In3Sc6CdMg2 (space group C2/m, no. 12), -1.2% (100) biaxial strain / HISS / density of states within about 0.4 eV of the Fermi level 0.466 states/eV per atom / energy relative to the unstrained cell 2.870 meV/atom / mean in-plane stress, positive in tension -1.721 GPa